First-principles data

## monoclinic TeS2 (C2, no. 5)
hybrid DFT (HSE06) results
calculated least direct gap: 2.23 eV
calculated band gap with spin-orbit coupling: 1.77 eV
calculated least direct gap with spin-orbit coupling: 2.16 eV

## tetragonal LiTl2AgSe4 (I-4, no. 82)
hybrid DFT (HSE06) results
calculated band gap: 0.86 eV